Compound, Space group, Case, Functional, Remark, Result
Cs2HfCl4Br2, C2/m, "(100) surface, 6.4 Å film", TM, -, electron affinity 2.18 eV
LaZn2GaGe(010) surface, Imm2, 8.6 Å thick film, BLYP, -, work function 3.23 eV
Rh2PtIn, I4/mmm, "Cd substituting for In, 1 in 8", PBEsol, -, density of states within about 0.4 eV of the Fermi level 1.091 states/eV per atom
InNbO4, P2/c, "Pb(Nb) center, sublattice concentration 1/4", HSE06, -, calculated widest gap near the Fermi level 3.498 eV; calculated gap between filled and empty levels 0.000 eV; net spin moment of the cell 1 μB; largest spin moment on one atom 0.240 μB
HfZrSnS6, R3, "freestanding sheet, 3 layers thick", TASK, -, electron affinity 5.56 eV
Cr3W3Pt2, R32, -, optB86b-vdW, doubtful: it includes the strain energy of another functional's geometry, energy of mixing from Cr3Pt and W3Pt in the Pm-3n structure -7.480 meV/atom
ordered Hf0.5Zr2.5GaO, Amm2, -, r2SCAN, -, density of states within about 0.4 eV of the Fermi level 0.517 states/eV per atom; energy of mixing from Zr3GaO and Hf3GaO in the Cmcm structure -1.238 meV/atom
Ba2SrMg3O6, C2, -, PBEsol, -, transverse speed of sound in a polycrystal 2.959 km/s; elastic Debye temperature 389.2 K